Computed values

* beta′-AgZn (Pm-3m, cubic), J ∥ [10-1] on (111), single crystal, Fuchs-Sondheimer-type diffuse surfaces with p = 0: r2SCAN + a Boltzmann size-effect model (remark: not checked against measurements; its bulk resistivity comes from a calculation that missed its lab check) square-wire resistivity at 295 K (5 nm wide) 24.1 μΩ cm, square-wire resistivity at 295 K (10 nm wide) 14.4 μΩ cm, square-wire resistivity at 295 K (20 nm wide) 9.62 μΩ cm
* B2 MgAg (Pm-3m, cubic), J ∥ [001] on (110), single crystal, Fuchs-Sondheimer-type diffuse surfaces with p = 0: r2SCAN + a Boltzmann size-effect model (remark: not checked against measurements; its bulk resistivity comes from a calculation that missed its lab check) square-wire resistivity at 295 K (5 nm wide) 17.4 μΩ cm, square-wire resistivity at 295 K (10 nm wide) 10.7 μΩ cm, square-wire resistivity at 295 K (20 nm wide) 7.27 μΩ cm
* half-Heusler MgNiSb, single-crystalline, (001) top surface, in-plane current with I ⟂ [110], specularity parameter p = 0 at all surfaces: r2SCAN + a Boltzmann size-effect model (remark: not checked against measurements; its bulk resistivity comes from a calculation that missed its lab check) square-wire resistivity at 295 K (5 nm wide) 31.4 μΩ cm, square-wire resistivity at 295 K (10 nm wide) 19.6 μΩ cm, square-wire resistivity at 295 K (20 nm wide) 13.7 μΩ cm
* β-tungsten monoboride, J ∥ [100] on (011), single crystal, Fuchs-Sondheimer-type diffuse surfaces with p = 0: r2SCAN + a Boltzmann size-effect model (remark: not checked against measurements; its bulk resistivity comes from a calculation that missed its lab check) square-wire resistivity at 295 K (5 nm wide) 37.6 μΩ cm, square-wire resistivity at 295 K (10 nm wide) 26.9 μΩ cm, square-wire resistivity at 295 K (20 nm wide) 21.5 μΩ cm